dissociative electron attachment to gas-phase TiF₄(NH₃) producing TiF₄⁻ and NH₃; r2SCAN-D4//ωB97X-D3(BJ) (remark: not checked against measurements); thermochemical threshold energy at 0 K -0.39 eV